DFT results

With HSE06, we obtain for RbCl2 (I4/mmm) a calculated E_g of 3.52 eV. Calculations on Ti5WIn2 (I4/mmm) with r²SCAN yield a density of electronic states g(E) within roughly 0.2 eV on either side of the Fermi level of 1.063 states/eV per atom. With r²SCAN, we obtain for Sr2Ta2O7 (strontium pyrotantalate) (Cmcm) (remark: without LO-TO splitting) a highest phonon wavenumber at q = 0 (without LO–TO splitting) of 878 cm-1. With PBEsol, we obtain for Sr4Bi2O (I4mm) a formation enthalpy of -1.53 eV per atom.